DFT results

formula; case; theory; remark; result
oxygen interstitial (O_i) in the vicinity of the SiO₂–4H-SiC(112̄0) interface; z = 0.6 Å into a-SiO₂ (z = 0 at interface 1), nearest bonded atoms 2 Si at q = +2 and 2 Si at q = -2; HSE06; "one site in one model; its rebonding leaves an atom further out short of a bond; the defect moves or rebonds away from this site; its depth differs with its charge; this method missed its lab check"; U_eff = E(q+1) + E(q−1) − 2E(q) at q = 0 2.05 eV
an O vacancy near the interface of HfO2 on GaAs(110); 5.4 Å into the amorphous HfO2 from interface 1, the upper (110) face of GaAs against HfO2, at a site bonded to 3 Hf; TASK; "one site in one model; not converged with the cell's size; a lower structure may be missing; the same calculation in HSE06 missed its lab check"; U_eff = E(q+1) + E(q−1) − 2E(q) at q = +1 0.12 eV